r2SCAN predicts that P on In's site next to P on In's site in zinc-blende InP in F-43m (charge 0, C1 symmetry, local vibrational mode: the 2nd highest of 15 found about its light atoms) (remark: further local modes may be missing) has a vibrational frequency in the harmonic approximation of 399 1/cm and an ω_harm (64-site cell, 1 k-point) of 400 1/cm.